wurtzite GaN alloyed with Sr and Sn at 4.17% and 4.17% of the cation sites, respectively, fully relaxed, one Ga44Sr2Sn2N48 SQS, uniform switching through the layered hexagonal (P6_3/mmc) structure / r²SCAN+rVV10 (remark: this method missed its lab check; real films switch at far lower fields) / E_c (intrinsic, max. path slope, forward): 39.0 MV/cm / backward intrinsic coercive field (maximum-slope estimate from the switching path): 38.7 MV/cm
o-HfO2 in Pca21, missing O atom paired with a Sr atom occupying a Hf lattice site, charge +1, spin 1/2, on the O site with 3 Hf at a mean 2.10 Å, about C1 symmetry, nucleus: Hf with 7 O at 2.05 to 2.26 Å, 2.08 Å from the atom with the most spin / HSE (remark: this charge is never the stable one; the electron may be partly the host's own) / site spin magnetisation (Voronoi-cell integration): -0.014 electrons / l = 0 projected spin population in the atom's PAW sphere: -0.001 electrons / PAW-sphere p spin population of the atom: -0.001 electrons / d-orbital spin population in the atom's PAW sphere: -0.013 electrons
W5Si3 in I4/mcm, O at a vacancy of W near W on Si's site, replacing one 8h Si atom / PBEsol + defect scattering theory (remark: not checked against measurements; spin-orbit coupling would change it) / Tr(Δρ_0)/(3c) (c → 0): 92.8 μΩ cm per at.%
excess Ir atom in BPSG with B:P:Si = 3:2:14, charge: 0, configurational average over supercells / r²SCAN (remark: not checked against measurements; the glass is a bond-switching model) / E_m (10 Å, from lowest-energy site): 2.52 eV
amorphous mixed oxide of indium, gallium and zinc in the atomic proportions 1:4:1, O atom (bonded to 3 Ga and 1 Zn; 3.50 Å from the defect) at interstitial H (charge +1; as a hydroxyl; nearest metals Zn at 2.5 Å, Ga at 2.5 Å, Ga at 2.6 Å, Zn at 2.6 Å and Ga at 2.7 Å) / r²SCAN (remark: such values missed their lab check; a learned potential made the glass) / ¹⁷O NMR quadrupolar coupling parameter C_Q: -3.33 MHz / quadrupolar asymmetry: 0.12
bare (111) facet of bixbyite-structured Y2O3, reaction YCl3* + DME(g) → YCl3(DME)* (DME = 1,2-dimethoxyethane) at a top Y atom (originally bonded to 5 O), simulation cell with a 1.94 nm² cross-section parallel to the surface / RPBE//r²SCAN+rVV10 (remark: not checked against measurements; a state may be metastable) / energy change on ligand uptake: 0.25 eV
WN in Pm-3m, boron trapped by the nitrogen vacancy, B adjacent to 6 W, counting the cost of creating the vacancy, α-rhombohedral boron as B source, pure N as sink for the removed atom / PBEsol on rescaled r²SCAN geometries (remark: not checked against measurements; a site further from the vacancy may bind it more) / heat of solution without zero-point correction: 3.01 eV
AlH(EtCp) adsorbed on Al/Ru-terminated RuAl(110) / rev-vdW-DF2 (remark: an adsorbate's ring lies on the surface, and has nearly left its metal; some starts fell apart, so it may be short-lived) / minimum bond length from adsorbed-species aluminum to surface ruthenium: 2.44 Å / minimum Al(ads)-Al(surf) bond distance: 2.57 Å / minimum bond length from adsorbed-species carbon to surface ruthenium: 2.23 Å / minimum bond length from adsorbed-species hydrogen to surface ruthenium: 1.69 Å / d_max(C-C) within the adsorbate: 1.54 Å / Al–C bond length in the adsorbate: 2.06 Å
elementary step RhF6* → RhF5* + F* on Si-covered Rh(111) with 9.9 preadsorbed Si atoms per nm², 1.01 nm² of surface per periodic cell / RPBE//rev-vdW-DF2 (remark: further bonds break past the saddle) / E_TS relative to the gas-phase reactant: -6.49 eV / transition-state energy relative to that on the clean surface, both referenced to the gas phase: -4.19 eV
hexagonal La2O3 in P-3m1, Ge on La's site next to N on O's site, charge 0, at a 4-fold site of O, C1 but nearly Cs symmetry, local vibrational mode: the highest of 2 found about its light atoms, mainly a stretch of Ge-N / HSE06 at r²SCAN's lattice (remark: its lab check passed, but had no case like this) / harmonic frequency ω: 776 1/cm
dimerized silicon (100)-(2×1) with one Si–H bond per dimer atom, reaction Si-H* + Zr(NMe2)4 → Si-NMe2* + ZrH(NMe2)3 (ligand's swap with surface hydrogen), calculated in a cell of 1.18 square nanometers / transition-state theory on r²SCAN+rVV10 (remark: not checked against measurements; the products lie above the transition state) / base-10 log of the elementary-step rate constant, in s⁻¹, from the adsorbed initial state at 100 °C: 3.4 / base-10 log of the elementary-step rate constant, in s⁻¹, from the adsorbed initial state at 200 °C: 5.3 / base-10 log of the elementary-step rate constant, in s⁻¹, from the adsorbed initial state at 300 °C: 6.5 / base-10 log of the elementary-step rate constant, in s⁻¹, from the adsorbed initial state at 400 °C: 7.3
α-cristobalite SiO2(101) with 4.9 NH2 per nm², etch step (*O)3Si(NH2) + HCl(g) → (*O)3SiCl + NH3(g) (HCl replacing NH2), 1.63 nm² cell / r²SCAN+rVV10 (remark: the saddle covers only a later part of the step; the surface is metastable, as it has a lower form) / Si-Cl distance at the transition state (a bond that the reaction forms): 2.08 Å / N-H distance at the transition state (a bond that the reaction forms): 1.01 Å / chlorine–hydrogen separation in the transition state for the bond that breaks: 2.60 Å / silicon–nitrogen separation in the transition state for the bond that breaks: 2.90 Å
reaction Ni(CH2CHCH2)(Cp)* + H* → Ni(CH2CHCH2)* + CpH* on Al-terminated Ni2Al3(10-11) / harmonic transition-state theory on rev-vdW-DF2 (remark: this method missed its lab check on barriers; the path may rise further; only an estimate, as no saddle converged) / log10 of the forward rate constant in s⁻¹ at 200 °C, per site at unit coverages: 7.6 / log10 of the forward rate constant in s⁻¹ at 300 °C, per site at unit coverages: 8.3 / log10 of the forward rate constant in s⁻¹ at 400 °C, per site at unit coverages: 8.8 / log10 of the reverse rate constant in s⁻¹ at 300 °C, per site at unit coverages: -13.5
HfSSe (S-Hf-Se from the bottom) on ZrS2 bilayer midway between AbC AbC and AbC BcA stacking, site letters run upward, cations lowercase and anions uppercase, layers constrained to equal in-plane lattice constants / DFT-LDA (remark: not checked against measurements) / total energy relative to the AbC AbC-stacked bilayer: 31.22 meV per unit cell / perpendicular distance between facing atomic planes of neighbouring layers: 2.960 Å / electrostatic potential step Δφ across the slab (vacuum above minus below): -3.4 mV
wurtzite AlN in P63mc, Si on Al's site next to Ti on Al's site, charge -1, spin 3/2, about C1 symmetry, nucleus: N with 4 Al at 1.85 to 1.91 Å, 3.51 Å from the atom with the most spin / r²SCAN on HSE06 geometries / ¹⁴N quadrupole coupling constant e²qQ/h: -0.16 MHz / site spin magnetisation (Voronoi-cell integration): 0.083 electrons
one S atom on free-standing monolayer h-BN, 21.8° tilt grain boundary (pentagons and heptagons, B–B bonds), the two faces of the relaxed defect are inequivalent, one labelled upper / transition-state theory on RPBE-D3(0) on r²SCAN+rVV10 geometries (remark: not checked against measurements; bonds of the sheet break open; a lower site may be missing; the atom probably desorbs more easily than it passes; rough, by a factor of ten or more; no tunnelling) / log10 of the penetration rate constant in s⁻¹ from the landing site when arriving from above, 25 °C: -65.5 / log10 of the penetration rate constant in s⁻¹ from the landing site when arriving from above, 400 °C: -22.0
reaction Ru(CH2CHCH2)2(cod)* → Ru(CH2CHCH2)(CH2CCH2)(cod)* + H* on Ru(0001) precovered with 1.9 CH2CHCH2 per nm², 1.59 nm² cell, cod: 1,5-cyclooctadiene / RPBE//rev-vdW-DF2 (remark: any barrier to entering the layer is left out) / E_TS relative to the gas-phase reactant: 1.51 eV
Al7BN8 in Cm, Pt on B's site, an ordered alloy / r²SCAN (remark: this charge state isn't settled) / platinum Bader net charge at a total defect charge of 0: 0.64 e / platinum Bader net charge at a total defect charge of -1: 0.33 e
amorphous Si40O70 (SiOₓ, x = 1.75), one H2O molecule, at one cell's bottleneck, in a ring of 10 Si and 9 O atoms, centred 2.03 Å from the nearest atom of the undisturbed glass, closest contact H to O 1.68 Å / transition-state theory on r²SCAN+rVV10 (remark: not checked against measurements; the glass is a bond-switching model; uncertain by an order of magnitude or more; a real film may be far more permeable) / log10 P at 200 °C for that cell (dilute-gas permeability P in mol/(m·s·Pa)): -19.2 / log10 P at 400 °C for that cell (dilute-gas permeability P in mol/(m·s·Pa)): -18.0 / log10 P at 900 °C for that cell (dilute-gas permeability P in mol/(m·s·Pa)): -16.7
gaseous Rh(iPr-amd)(C2H4), name: (N,N'-diisopropylacetamidinato)(ethylene)rhodium / ωB97X-D3(BJ) / Hirshfeld charge on Rh: 0.27 e / Hirshfeld charge on the N,N'-diisopropylacetamidinato ligand: -0.10 e / Hirshfeld charge of the ethene ligand: -0.17 e
adjacent phosphorus substituents on two selenium sites of the same plane in free-standing monolayer 2H-WSe2 / rev-vdW-DF2 (remark: a lower bound, as the guest's own compounds aren't counted; not checked against measurements) / formation energy of the neutral defect under W-rich conditions, with P from black P: 1.20 eV / formation energy of the neutral defect under Se-rich conditions, with P from black P: 2.68 eV
Pd interstitial impurity inside a free-standing trigonal-prismatic (2H) MoSe2 monolayer / r²SCAN+rVV10 (remark: the same atoms are lower as another defect; such values missed their lab check) / ε(2+/+) − E_v: -0.34 eV / E_c − ε(2+/+): 1.91 eV / absolute (+2/+1) transition level (vacuum level = 0): -5.92 eV / ε(+/0) − E_v: 0.47 eV / donor ionization energy (+/0): 1.10 eV / absolute (+1/0) transition level (vacuum level = 0): -5.11 eV
reaction Al(hfac)(CH3)2* → Al(hfac)(CH3)* + CH3* on Al/Cu-terminated θ-CuAl2(101), hfac: hexafluoroacetylacetonate / r²SCAN+rVV10//rev-vdW-DF2 (remark: this method puts whole depositions too far uphill) / ΔE of reaction with adsorbates at infinite separation: -0.44 eV
gas-phase dissociative electron attachment e⁻ + Hf(SiCl3)(NMe2)3 → Hf(NMe2)3 + SiCl3⁻ / B2GP-PLYP-D3(BJ)//ωB97X-D3(BJ) (remark: not checked against measurements) / thermodynamic threshold (T = 0 K): 0.85 eV
InGaZnO4 in P2/m, vanadium atom occupying a Ga lattice site, Ga and Zn ordered in rows, charge 0, spin 1, about Cs symmetry, nucleus: In with 6 O at 2.15 to 2.21 Å, 3.63 Å from the atom with the most spin, mean of 2 alike / DD-PBE0 on HSE06 geometries (remark: the isotropic part lacks core polarization) / ¹¹⁵In isotropic hyperfine constant: 25.5 MHz / axial component of the ¹¹⁵In hyperfine tensor, (A∥ − a_iso)/2: 0.99 MHz
PtF6 adsorbed on Si-terminated PtSi(011) (axes b < a < c) precovered with 5.1 F per nm², 1.58 nm² cell / optB88-vdW//rev-vdW-DF2 (remark: the same calculation in rev-vdW-DF2 missed its lab check on clean surfaces; the surface itself rearranges; an adsorbed state may be short-lived; it may split as it lands) / adsorption energy difference from the bare surface (positive if weaker): 2.25 eV
a-Hf0.5Zr0.5O2/a-SiO2 stack, Zr atom (bonded to 5 O at 1.94 to 2.25 Å and 1 Si at 2.88 Å; 2.0 Å from the defect's centre; 1.2 Å into the amorphous Hf0.5Zr0.5O2 from the interface) at an O vacancy (charge 0; 0.3 Å into the amorphous Hf0.5Zr0.5O2 from the interface) in a stack / HSE (remark: one small model of the interface) / ground-state IAO charge of Zr: 1.47 e
initially adsorbate-free Mo(110) slab with Br added at an areal density of 3.6 nm⁻², recoil ejection of MoBr from the surface, whole MoBr group kicked away from the surface along its normal, ligands shared with neighbours included, 10 Mo-Mo and 2 Br-Mo surface bonds, Mo 2.07 Å below the topmost atom, 0.84 nm² slab cell at 0 K, single trajectory, 9.744 eV recoil / r²SCAN molecular dynamics / m(MoBr) within the atomic spheres at t = 16.39 fs: 0.00 μB / m(MoBr) within the atomic spheres at t = 34.19 fs: 0.00 μB / m(MoBr) within the atomic spheres at t = 53.6 fs: 2.41 μB / m(MoBr) within the atomic spheres at t = 75.13 fs: 3.22 μB / m(MoBr) within the atomic spheres at t = 99.18 fs: 3.51 μB / m(MoBr) within the atomic spheres at t = 130.12 fs: 3.70 μB
vacuum-separated Hf0.5Zr0.5O2 (-111) slab containing 6 cation layers and constructed from the monoclinic structure (space group P21/c), Hf and Zr in alternate planes, bare, doped with 1 Ta for Hf and 1 N for O per 44 Å² cell, dopants in the outermost cation layer / r²SCAN+rVV10 (remark: not checked against measurements) / avg. effective CN of Ta: 5.6 / mean Ta–ligand bond length: 2.015 Å / average Bader charge of Ta: 2.81 e / mean number of cations bound to N: 4 / mean N–ligand bond length: 2.140 Å / average Bader charge of N: -1.60 e
unsupported 6-cation-layer (111) slab cleaved from ferroelectric o-Hf0.5Zr0.5O2 (Pca21), polar axis c, Hf and Zr in alternate planes, with 1 × (OH⁻ added on the positive face and H⁺ added on the negative face), doped with 2 Y for Hf and 1 O vacancy per 45 Å² cell, dopants in the outermost cation layer at the polarization's positive face / r²SCAN+rVV10 (remark: not checked against measurements; includes a lasting rearrangement of the host; sensitive to the arrangement of H) / doping-induced shift of the vacuum level at the positive polar face relative to that at the negative polar face: -0.91 eV
gas-phase reaction Mo(CO)5(PH3) → Mo(CO)4(PH3) + CO / a collision-limit estimate on CCSD(T)//PBE0-D3(BJ) (remark: not checked against measurements) / upper-bound log10 k(p→∞) at 200 °C, with k in s⁻¹: 0.5 / upper-bound log10 k(p→∞) at 300 °C, with k in s⁻¹: 3.5 / upper-bound log10 k(p→∞) at 400 °C, with k in s⁻¹: 5.7
cyclo[CH(SiI3)CHCHCHCH]/Mo5Si3(110) adsorption system (Si-terminated surface) / rev-vdW-DF2 (remark: this method missed its lab check; some starts fell apart, so it may be short-lived) / E_ad (negative = bound): -1.88 eV / formation energy (gas-phase reference states: HI, SiH4, CH4, H2): 1.93 eV